## Cl occupying W sites at the coincidence-lattice interface of tetragonal WSi2(110) against N-terminated TiN(111), one solute atom per 0.71 nm², matched at 4:9 surface cells, rotated by 0.2°, TiN strained by 1.2% and 0.4%
r²SCAN results
remark: not checked against measurements; an idealized interface, with no sites tried inside the TiN
substitutional-solute segregation energy to the WSi2 fracture surface from bulk WSi2 (negative for favorable segregation): -10.97 eV